The band of the Si-O stretch of O bonded to Hf and Si (mixed with the antisymmetric Hf-O stretch of O bonded to Hf and Si; the lower in wavenumber of 2 such; one mode per cell) at the reacting site after the step Hf-O-H* + SiCl4 → Hf-O-SiCl3* + HCl (earlier: HfCl4 binds at O-H and loses Cl as HCl, then H2O replaces the grafted group's Cl with OH, releasing HCl (three times)) on hydroxylated α-cristobalite SiO<sub>2</sub>(101) (single silanols, 4.9 OH/nm²) (1.6 nm² cell) was studied in DFT-PBEsol (remark: not checked against measurements; another conformer than in r2SCAN+rVV10; a dipole slope is far from the other methods'; the product may have lower forms; rough, from few k-points), where its infrared intensity (per cell, summed over both in-plane directions) equals 25 km/mol.